wurtzite MgTe(11-20) slab, thickness t = 11.5 Å
functional: DFT (PBE)
CBM depth below vacuum: 3.24 eV

SnSi4Ge4C [Cm, #8]
functional: DFT (r2SCAN)
remark: doubtful: it includes the strain energy of another functional's geometry
mixing energy relative to SnSi4Ge5 and SnSi4C5 in the Cm structure: 179.2 meV atom⁻¹